Within r²SCAN, the (111) Ag3Pt surface (Pm-3m) (remark: on (111), nearest to Pt) is found to have a kinetic barrier to dissociation of surface-bound H2S with the r2SCAN meta-GGA of 0.29 eV, an energy of dissociatively adsorbed H2S with adjacent fragments, using the r²SCAN functional of -1.09 eV and a H2S dissociation TS energy (r2SCAN) of -0.42 eV.
the (110) CuNiP6 surface (Pn-3) was studied in r²SCAN (remark: on the first side of (110), S next to Ni, H to P), where its kinetic barrier to dissociation of surface-bound H2S with the r2SCAN meta-GGA equals 0.19 eV and its H2S dissociation TS energy (r2SCAN) equals -0.42 eV.